First-principles data

SCAN gives a neutral Zr vacancy (V_Zr) (next to 3 C and 3 N) in CNZr₂ (space group P3̄m1, #164) (calculated in a cell of 36 atoms) a DOS within ~0.4 eV of EF of 0.228 states/eV per atom.

r2SCAN meta-GGA predicts that Cs₃KNa₄Se₄ (space group P4̄3m, #215) has a volumetric mass density of 3.051 g/cm3, a mean distance to the closest neighbouring atom of 3.295 Å, a unit-cell parameter a of 7.721 Å, an average distance between K and its 4 nearest neighbours of 3.193 Å and an average distance between Cs and its 4 nearest neighbours of 3.396 Å.

DFT-LDA predicts that the (100) surface of HfTiO4 (space group I-4m2) (7.7 Å film) has an ionization energy of 7.14 eV.

optB86b-vdW predicts that Pb2SnSe3 (space group I4/mmm) (remark: doubtful: it includes the strain energy of another functional's geometry) has a ΔEf of -0.54 eV per atom.

DFT (PBE) predicts that a neutral Zn vacancy (V_Zn) (site 4 of 5) in MgO₆Zn₅ (space group Cm, #8) (calculated in a cell of 24 atoms) has an average outward displacement of the defect's nearest neighbors of 0.174 Å and a greatest distance moved by any host atom of 0.198 Å.

rSCAN predicts that chalcopyrite beryllium silicon nitride(110) surface (space group I4̄2d, #122) (thickness t = 7.2 Å) has an ionization energy of 6.37 eV.

r2SCAN meta-GGA gives a (100) film of HfO2 (about 8 Å thick, with S for the outermost O) an electron affinity (EA) of 4.97 eV.

r2SCAN meta-GGA gives As₂Ga₅PSb₂(100) surface (space group Imm2, #44) (thickness t = 8.3 Å) an ionization energy of 5.07 eV.

r2SCAN+D3(BJ) gives Cd₄MgO₆Zn (space group Cm, #8) (remark: doubtful: it includes the strain energy of another functional's geometry) a ΔEf of -1.58 eV per atom.

DFT-LDA gives the (11-20) surface of LiIr (space group P-6m2) (5.3 Å film) a DOS within ~0.2 eV of EF of 0.746 states/eV per atom.

HSE06@PBE predicts that a neutral Te vacancy (site 9 of 9) in BiSbTe3 (space group P1) (30-atom cell) has a calculated largest gap near EF of 0.561 eV and a calculated energy gap between occupied and unoccupied states of 0.561 eV.

SevenNet-l3i5 (machine-learned potential) predicts that Sc3AlN4 (space group C2/m) has an isotropic shear modulus μ (Hill approximation) of 123.6 GPa, a modulus of elasticity (Hill average) of 308.9 GPa, a Poisson's ratio (Voigt–Reuss–Hill average) of 0.249, a longitudinal wave speed cL in a polycrystal of 9.429 km/s, a polycrystalline shear wave velocity of 5.449 km/s and an elastic Debye temperature θD of 813.2 K.

LAK predicts that Ag₂GeS₃(100) surface (space group Cmc2₁, #36) (thickness t = 17.5 Å) has an electron affinity (EA) of 4.31 eV.

r2SCAN+D4 predicts that β-trisilicon tetranitride(0001) surface (thickness t = 7.3 Å) has an ionization energy of 6.00 eV.

DFT-LDA gives I substituting for Te (I_Te) in dipotassium telluride (space group Fm3̄m, #225) (1 out of 8) (remark: doubtful) a cell spin magnetic moment of 0.001 μB and a max. atomic spin moment ms of 0.000 μB.

r2SCAN+D3(BJ)-ATM predicts that P substituting for Te (P_Te) in a sheet of BiSbSe₂Te (1 out of 7) (remark: doubtful) has a cell spin magnetic moment of 0.500 μB and a max. atomic spin moment ms of 0.036 μB.